DFT results

monoclinic C₆HF₅O (Cc), ε = -3% along [100], all other strain components zero; r2SCAN+D3(BJ) (remark: doubtful); hole mass (harmonic mean over directions): 7.115 m_e
C9H5N (P-1); r2SCAN+rVV10; hole mass (harmonic mean over directions): 3.053 m_e
rhombohedral ZnCd₆S₂Se₅ (R3m), (0001) biaxial strain, ε_∥ = -3.6%, ε_⊥ = 0; r2SCAN; hole mass (harmonic mean over directions): 0.319 m_e; energy relative to the unstrained cell: 30.86 meV/atom; mean in-plane stress, positive in tension: -5.195 GPa
KAu2P (I-42d), -0.75% biaxial strain in the (001) plane; vdW-DF-C09; hole mass (harmonic mean over directions): 0.258 m_e